Computed values

ZrP (No. 225) was studied in DFT (r2SCAN), where its lowest optical phonon frequency at Γ equals 310 1/cm and its highest Γ-point phonon frequency without LO–TO splitting equals 310 1/cm.

KCd(CO3)F (No. 187) was studied in DFT (r2SCAN), where its heat of formation equals -1.91 eV/atom.

T′-Sm2CuO4 (No. 139) was studied in DFT (r2SCAN), where its volume per atom equals 13.1 A^3/atom.

Within DFT (r2SCAN), CaScOsH6 (No. 216) is found to have a density of 5.47 g/cm3, a formation energy with respect to competing phases of 80 meV/atom, a cohesion energy of 3.68 eV/atom and a density of states at the Fermi energy of 0.39 per eV per atom.

Within DFT (LDA), Pb2HfO4 (No. 42) is found to have a volume per atom of 15.2 A^3/atom.

Ti8CO4 (No. 115) was studied in r2SCAN+rVV10, where its ħω_p (largest principal component) equals 2.28 eV and its range of the plasma energy ħω_p over all directions (highest minus lowest) equals 0.06 eV.

HgO2 (No. 58) was studied in DFT (r2SCAN), where its density equals 8.40 g/cm3, its formation energy with respect to competing phases equals 313 meV/atom and its cohesion energy equals 2.01 eV/atom.

Pa3Ni6Ga5 (No. 71) was studied in r2SCAN, from the Fermi surface, where its mean plasma energy ħω_p equals 2.98 eV.

Within r2SCAN+rVV10, Y5As2O10(N3) (No. 12) is found to have a density of 4.99 g/cm3, a formation energy with respect to competing phases of 43 meV/atom and a cohesion energy of 6.26 eV/atom.

Na3LuI6 (No. 5) was studied in hybrid DFT (HSE06), where its calculated band gap Eg equals 4.54 eV.

Cs2U2O7 (No. 12) (gap: HSE06, wavelength: 589, thickness: 500) was studied in PBEsol with independent particles and HSE06's gap, at long wavelengths, where its zero-frequency IPA refractive index n(0) equals 1.95 and its IPA birefringence Δn(0) in the static limit equals 0.112.

Within r2SCAN+D4, GaOF (No. 92) is found to have a volume per atom of 10.9 A^3/atom.